Computed values

Within DFT-r2SCAN, an isolated 1.05 nm thick (110) slab of RhAl (Pm$\bar{3}$m) (5 atomic layers, with 8 N atoms/nm² adsorbed in an ordered layer on the top face) (remark: magnetic here, unlike the bulk, perhaps spuriously; functionals differ widely on its moments; the adsorbed layer is unstable against desorbing as molecules) is found to have a density of states at the Fermi energy per conductor atom of 0.321 states/(eV atom). Within LDA on PBEsol geometries, anti-site disordering in VSi$_2$ (P6$_2$22) (long-range order parameter 0.90, where 1 is ordered and 0 random) is found to have an electronic density of states at the Fermi energy, N(E$_F$) of 0.54 states/(eV atom) and an excess energy per atom over the defect-free crystal of 0.107 eV/atom. An isolated 2.93 nm thick (100) slab of PtAl (P2$_1$3) (24 atomic layers, both faces Al/Pt-terminated and cut 0.92 Å above the next Al/Pt layer) was studied in DFT-r2SCAN, where its electronic density of states at the Fermi energy, N(E$_F$) equals 0.119 states/(eV atom). An isolated 1.89 nm thick (111) slab of Al$_3$Sc (Pm$\bar{3}$m) (8 atomic layers, with 3.5 O atoms/nm² adsorbed in an ordered layer on the top face) was studied in RPBE on rescaled r²SCAN geometries, where its density of states at the Fermi energy per conductor atom equals 0.358 states/(eV atom). Within DFT-r2SCAN, an isolated 1.13 nm thick (110) slab of MoSi$_2$ (I4/mmm) (5 atomic layers, with 5.6 F atoms/nm² adsorbed in an ordered layer on the top face) is found to have a density of states at the Fermi energy per conductor atom of 0.242 states/(eV atom). Within RPBE on rescaled r²SCAN geometries, a free-standing 0.79 nm diameter [110] nanowire of Mo (Im-3m) (14 atoms per repeat) is found to have an electronic density of states at the Fermi energy, N(E$_F$) of 1.76 states/(eV atom). An unsupported nanowire of diameter 0.76 nm with its axis along [0001], made of MoP (P$\bar{6}$m2) (10 atoms per repeat, as Mo5P5) was studied in PBEsol + non-self-consistent spin-orbit coupling on rescaled r²SCAN geometries (remark: functionals differ widely on its moments; run without spin, though it may be magnetic), where its electronic density of states at the Fermi energy, N(E$_F$) equals 0.662 states/(eV atom). An unsupported nanowire of diameter 0.56 nm with its axis along [111], made of Ag (Fm$\bar{3}$m) (10 atoms per repeat) was studied in PBEsol on rescaled r²SCAN geometries (remark: partly reconstructed from the ideal cut), where its electronic density of states at the Fermi energy, N(E$_F$) equals 0.247 states/(eV atom). Within LDA on PBEsol geometries, amorphous Ru20Si80 (melt-quenched) (remark: not fully relaxed; a learned potential made the glass) is found to have a Fermi-level density of states of 0.27 states/(eV atom). O randomly substituted for N in TaN (P$\bar{6}$m2) (2.9 per 100 lattice sites, or 6% of the N sites) was studied in DFT-PBEsol, where its electronic density of states at the Fermi energy, N(E$_F$) equals 0.065 states/(eV atom). Within r²SCAN on PBEsol geometries, a random distribution of interstitial boron in Al (Fm$\bar{3}$m) (2.9 per 100 lattice sites) is found to have an electronic density of states at the Fermi energy, N(E$_F$) of 0.37 states/(eV atom). Within DFT-r2SCAN, a free-standing 3 nm thick (101) film of CuAl2 (I4/mcm) (48 atomic layers, both faces Al-terminated and cut 0.34 Å above the next Cu layer) is found to have an electronic density of states at the Fermi energy, N(E$_F$) of 0.310 states/(eV atom).